{"compound": "Ta3W2Ru", "space_group": "Cmmm", "method": "r2SCAN", "average DOS within approximately ±0.4 eV of the Fermi level [states/eV per atom]": 0.456}
{"compound": "Ag3 Ba2 Sn3 Sr1 Y3", "space_group": "Imm2", "method": "BLYP", "average DOS within approximately ±0.4 eV of the Fermi level [states/eV per atom]": 0.604}
{"compound": "Ru2 V3", "space_group": "C2/c", "system": "fixed V3Co2 cell", "method": "HSE06", "average DOS within approximately ±0.4 eV of the Fermi level [states/eV per atom]": 0.655}
{"compound": "Hf1 Se2 Te2 Zr1", "space_group": "P-3m1", "system": "+0.5% (0001) biaxial strain", "method": "N12", "average DOS within approximately ±0.4 eV of the Fermi level [states/eV per atom]": 0.251}